Computed values

We ran ωB97X-D3(BJ) on the bimolecular gas-phase addition step HBr + WO2Cl2 → WO(OH)BrCl2 and found that its Hirshfeld charge on the W in the first reactant is 0.78 e, its H-Br distance (reacting bond in the second reactant) is 1.42 Å and its H-Br Mayer bond order (reacting bond in the second reactant) is 0.99.